compound & symmetry & method & result \\
\hline
CaLaAl2Si2 & C2/m & DFT-PBEsol & computed bandgap 0.00 eV \\
Cu1 Se2 V1 & P6_3mc & DFT-PBEsol & C44 48.88 GPa; Poisson's ratio (Voigt–Reuss–Hill average) 0.296; polycrystalline longitudinal elastic wave velocity v_l 5.068 km s⁻¹; transverse elastic wave velocity in the polycrystal 2.726 km s⁻¹; elastic Debye temperature θ_D 353.6 K \\
Ag2 O7 Sb2 & C2/m & DFT-PBEsol & formation energy per atom -0.74 eV/atom \\
C1 Ti1 W1 & Pmn2_1 & PBEsol+DMFT & long-time d-shell moment in the paramagnet (maximum over sites) 0.045 μB; largest unscreened (instantaneous) d-shell local moment 1.558 μB; mass enhancement m*/m 1.057 \\
Al1 As3 Ga1 In1 & Cc & MACE-MPA-0 (machine-learned potential) & lowest zone-center optical phonon frequency (negative if imaginary) 50.50 cm-1 \\
N6 Nb1 Ti2 V3 & R3 & PET-OMat-S (machine-learned potential) & lowest zone-center optical phonon frequency (negative if imaginary) 164.9 cm-1 \\
La1 Lu1 N2 & R-3m & DFT-r2SCAN & computed lowest direct band-gap energy E_dir 0.580 eV \\
Hf1 Nb1 Si1 & Ima2 & DFT-PBEsol & volume 17.0 Å³ per atom \\